r2SCAN meta-GGA gives oxygen vacancy (V_O) close to the interface between amorphous Al2O3 and amorphous InGaZn4O7 (z = 0.7 Å into a-Al2O3 (z = 0 at interface 1), bonding neighbors: 2 Al, 1 Zn) (remark: one site in one model; one charge is only metastable; includes a wider rearrangement of the stack; the same calculation in HSE06 missed its lab check) an E(+1/0) − EV, with EV of amorphous InGaZn4O7 of 1.56 eV. HISS predicts that oxygen vacancy with 2 incorporated hydrogen atoms near the interface of amorphous HfO2 on amorphous InGaZn4O7 (distance from interface 1 into the amorphous InGaZn4O7: 0.6 Å) (remark: one site in one model; one charge is only metastable; the glass itself may hold the carrier; the same calculation in HSE06 missed its lab check) has an E(+2/0) − EV, with EV of amorphous InGaZn4O7 of 3.93 eV.